First-principles data

Sr2Co3O5 [Cmmm]; DFT-r2SCAN; magnetic moment 0.6 Bohr magnetons per atom
intermetallic MnNiSn [F-43m, #216]; DFT-PBEsol; magnetic moment 1.1 Bohr magnetons per atom
intermetallic Co2Cu3 [R-3m, #166]; HSEsol; magnetic moment 0.8 Bohr magnetons per atom
Lu4Sc2RhO12 [P1]; DFT-r2SCAN; magnetic moment 0.2 Bohr magnetons per atom
Cu2Sb-type MnAlGe [P4/nmm]; DFT-HSE06; magnetic moment 1.2 Bohr magnetons per atom; vs lab value: saturation moment per atom 0.567 μB (Cu2Sb type)
MnTiHfCa3O9 [P3m1, #156]; mBJ; magnetic moment 0.2 Bohr magnetons per atom
neptunium nickel germanide (NpNi2Ge2) [I4/mmm, #139]; HSE12s (remark: not the ground state); magnetic moment 0.7 Bohr magnetons per atom
intermetallic CoPdAu2In [P3m1, #156]; mTASK; magnetic moment 0.0 Bohr magnetons per atom